Calculated properties

## HfSe2, sheet
HSE06 results
theoretical lowest direct bandgap: 2.300 eV

## YAl5N6 (space group P-3m1), at 4 GPa
PBE0@PBE results
theoretical lowest direct bandgap: 3.166 eV

## indium orthoniobate (space group Cmmm)
mBJ results
theoretical lowest direct bandgap: 3.129 eV

## ZrTi2O6 (space group C2), +1.5% biaxial strain in the (100) plane
LDA results
theoretical lowest direct bandgap: 3.658 eV

## Cs2NaBiF6 (space group Fm-3m), on the lattice of Cs2CuBiF6
HSE06 results
theoretical lowest direct bandgap: 6.769 eV

## GeSi4 (space group C2/m), +1% uniaxial strain along [010]
PBE results
theoretical lowest direct bandgap: 0.942 eV

## cubic lithium metaniobate
AM05 results
theoretical lowest direct bandgap: 2.454 eV
experiment: LiNbO3 (R3c): smallest direct gap = 4.3 eV (single crystal, 298 K, direct transition)

## SrAl2HfO6 (space group I-42m)
AM05 results
theoretical lowest direct bandgap: 3.235 eV